DFT results

crystal & case & method & remark & result \\
\hline
bare TiN(100) & reaction Mn(EtCp)2 → C14H17Mn* + H* (by C-H scission, on the surface's metal atoms; Mn(EtCp)2 = bis(ethylcyclopentadienyl)manganese), 1.16 nm² cell, gas at 10 Pa & transition-state theory on r2SCAN+rVV10 & this method missed its lab check on sticking probabilities; crowded by its periodic images; the adsorbed molecule has a nearly broken bond; with estimated vibrations & E_a(from adsorbed state, 250 °C) in the Arrhenius rate law 0.50 eV; log10 A (s⁻¹), reaction from the adsorbed state, 250 °C 12.3; log10 of the rate constant from the adsorbed state in s⁻¹ at 250 °C 7.5 \\
amorphous SiO2 with 4.1 OH per nm² & reaction O-H* + MoO2Cl2 → O-MoO2Cl* + HCl at a full inhibitor layer of (dimethylamino)dimethyl(octyl)silane (bound by SiMe2(nOct)(NMe2) + H* → SiC10H23* + C2H7N; 2.8 per nm²), 1.45 nm² cell, gas at 10 Pa & transition-state theory on r2SCAN+rVV10 & not checked against measurements; an unconfirmed saddle; one patch of a glass that a learned potential made; the slab has a lower form; with estimated vibrations & E_a(from adsorbed state, 400 °C) in the Arrhenius rate law 2.05 eV; log10 A (s⁻¹), reaction from the adsorbed state, 400 °C 12.4; log10 of the rate constant from the adsorbed state in s⁻¹ at 400 °C -3.0; lg(k_rev/s⁻¹), T = 400 °C 9.3; log10 of the reaction probability per surface collision at 400 °C -15.4 \\
(2×1) oxygen-covered Mo(110) surface (½ ML in threefold sites) & reaction MoO2Cl2 → MoO2Cl* + Cl* at a full inhibitor layer of (dimethylamino)trimethylsilane (bound by SiMe3(NMe2) → SiC3H9* + C2H6N*; 1.1 per nm²), less one molecule per cell,, lateral cell area 1.82 nm², under 10 Pa of gas & transition-state theory on optB88-vdW//r2SCAN+rVV10 & not checked against measurements; an unconfirmed saddle; with estimated vibrations & E_a(from adsorbed state, 400 °C) in the Arrhenius rate law 0.49 eV; log10 of the rate constant from the adsorbed state in s⁻¹ at 400 °C 9.6; lg(k_rev/s⁻¹), T = 400 °C 11.7; log10(forward TOF / s⁻¹) at 400 °C, without the back reaction 4.2 \\
bare (111) face of copper & reaction HfCl4 → HfCl3* + Cl* at a full inhibitor layer of CF3COOH (bound by CF3COOH → C2O2F3* + ½ H2; 6.1 per nm²), less one molecule per cell,, lateral cell area 1.48 nm², under 10 Pa of gas & transition-state theory on r2SCAN+rVV10 & not checked against measurements; from a constrained structure, not a true saddle; the inhibitors move aside, over an unknown barrier; the top may be a constrained point on the way into the layer; with estimated vibrations & E_a(from adsorbed state, 250 °C) in the Arrhenius rate law 0.29 eV; log10 A (s⁻¹), reaction from the adsorbed state, 250 °C 13.1; log10 of the rate constant from the adsorbed state in s⁻¹ at 250 °C 10.3; lg(k_rev/s⁻¹), T = 250 °C 1.6 \\
bare (0001) face of ruthenium & reaction NiCp2 → C10H9Ni* + H* (by C-H scission; NiCp2 = bis(cyclopentadienyl)nickel) at a full inhibitor layer of aniline (bound by aniline → C6H6N* + ½ H2; 1.9 per nm²), lateral cell area 1.57 nm², under 10 Pa of gas & transition-state theory on optB88-vdW//r2SCAN+rVV10 & not checked against measurements; from a constrained structure, not a true saddle; the top may be a constrained point on the way into the layer; with estimated vibrations & E_a(from adsorbed state, 250 °C) in the Arrhenius rate law 0.08 eV; log10 of the rate constant from the adsorbed state in s⁻¹ at 250 °C 9.5; lg(k_rev/s⁻¹), T = 250 °C 5.3; log10 of the reaction probability per surface collision at 250 °C -0.1 \\
bare (0001) face of cobalt & reaction Hf(NMe2)4 → C8H23HfN4* + H* (by C-H scission; Hf(NMe2)4 = tetrakis(dimethylamido)hafnium) at a full inhibitor layer of butanal (bound by butanal → C4H7O* + ½ H2; 6.1 per nm²), lateral cell area 1.47 nm², under 10 Pa of gas & transition-state theory on optB88-vdW//r2SCAN+rVV10 & not checked against measurements; a structure isn't fully relaxed; from a constrained structure, not a true saddle; the inhibitors move aside, over an unknown barrier; with estimated vibrations & E_a(from adsorbed state, 250 °C) in the Arrhenius rate law 5.26 eV; log10 of the rate constant from the adsorbed state in s⁻¹ at 250 °C -40.8; log10 of the reaction probability per surface collision at 250 °C -53.5 \\
Si0.5Ge0.5(100)-(2×1):H (1 H per dimer atom) & reaction Ge-H* + Hf(NEtMe)4 → Ge-Hf(NEtMe)3* + HNEtMe (Hf(NEtMe)4 = tetrakis(ethylmethylamido)hafnium), lateral cell area 1.22 nm², under 10 Pa of gas & transition-state theory on HSE06-D3(BJ)//r2SCAN+rVV10 & r2SCAN+rVV10 missed its lab check on sticking probabilities; crowded by its periodic images; one random arrangement of the alloy & E_a(from adsorbed state, 250 °C) in the Arrhenius rate law 0.35 eV; log10 of the rate constant from the adsorbed state in s⁻¹ at 250 °C 9.7; lg(k_rev/s⁻¹), T = 250 °C 11.1; log10 of the reaction probability per surface collision at 250 °C -0.8 \\
Ge(100)-(2×1):H with one H per dimer atom & reaction aniline → NHPh* + H* (by N-H scission), lateral cell area 1.28 nm², under 10 Pa of gas & transition-state theory on HSE06-D3(BJ)//r2SCAN+rVV10 & r2SCAN+rVV10 missed its lab check on sticking probabilities & E_a(from adsorbed state, 250 °C) in the Arrhenius rate law 1.12 eV; log10 of the rate constant from the adsorbed state in s⁻¹ at 250 °C 0.6; lg(k_rev/s⁻¹), T = 250 °C 5.4; log10(forward TOF / s⁻¹) at 250 °C, without the back reaction -7.4 \\
rutile SnO2(110), hydroxylated (terminal OH: 4.7 nm⁻², bridging OH: 4.7 nm⁻²) & reaction O-H* + MoF6 → O-MoF5* + HF, lateral cell area 1.29 nm², under 10 Pa of gas & transition-state theory on optB88-vdW//r2SCAN+rVV10 & r2SCAN+rVV10 missed its lab check on sticking probabilities; a lower path may exist; a proton moves first, over the path's highest saddle; includes a surface proton's move; other bonds change too; sensitive to the slab's thickness & E_a(from adsorbed state, 250 °C) in the Arrhenius rate law 0.25 eV; log10 of the rate constant from the adsorbed state in s⁻¹ at 250 °C 11.1 \\
(2×1) oxygen-covered W(110) surface (½ ML in threefold sites) & reaction MoO2Cl2 → MoO2Cl* + Cl* at a full inhibitor layer of (dimethylamino)trimethylsilane (bound by SiMe3(NMe2) → SiC3H9* + C2H6N*; 1.2 per nm²), lateral cell area 1.70 nm², under 10 Pa of gas & transition-state theory on rev-vdW-DF2//r2SCAN+rVV10 & not checked against measurements; an unconfirmed saddle; with estimated vibrations & E_a(from adsorbed state, 400 °C) in the Arrhenius rate law 0.21 eV; log10 of the rate constant from the adsorbed state in s⁻¹ at 400 °C 11.7; lg(k_rev/s⁻¹), T = 400 °C 10.0; log10(forward TOF / s⁻¹) at 400 °C, without the back reaction 4.2 \\
amorphous HfO2 with a surface F density of 6.7 nm⁻² & reaction [C6H6N]H* + Ru(EtCp)2 → [C6H6N]Ru(EtCp)* + EtCpH (Ru(EtCp)2 = bis(ethylcyclopentadienyl)ruthenium) at a full inhibitor layer of aniline (bound by aniline → aniline*; 3.3 per nm²), lateral cell area 1.19 nm², under 10 Pa of gas & transition-state theory on optB88-vdW//r2SCAN+rVV10 & not checked against measurements; a higher saddle may lie on the way; a spectator ligand has slipped on or left its metal; one patch of a glass that a learned potential made; the slab has a lower form; with estimated vibrations & E_a(from adsorbed state, 250 °C) in the Arrhenius rate law 4.12 eV; log10 of the rate constant from the adsorbed state in s⁻¹ at 250 °C -26.4; lg(k_rev/s⁻¹), T = 250 °C 5.7; log10 of the reaction probability per surface collision at 250 °C -35.4 \\
amorphous Si3N4 with 4.3 NH2 and 4.3 NH per nm², carrying the product of RuCpEt(CO)2 → RuC9H10O2* (with new covalent bonds) & reaction Ru(C5H5)Et(CO)2* + H2 → RuHEt(CO)2* + CpH, lateral cell area 1.16 nm², under 10 Pa of gas & transition-state theory on rev-vdW-DF2//r2SCAN+rVV10 & not checked against measurements; its edge-sharing tetrahedra may be unusually reactive; one patch of a glass that a learned potential made; the reference surface relaxed to a lower form; the slab has a lower form & E_a(from adsorbed state, 250 °C) in the Arrhenius rate law 1.70 eV; log10 of the rate constant from the adsorbed state in s⁻¹ at 250 °C -5.1; lg(k_rev/s⁻¹), T = 250 °C 9.7; E_A (Arrhenius) for volatile product desorption at 250 °C 0.59 eV; log10[k_des(product) (s⁻¹)] at 250 °C 11.8; log10 of the reaction probability per surface collision at 250 °C -18.2 \\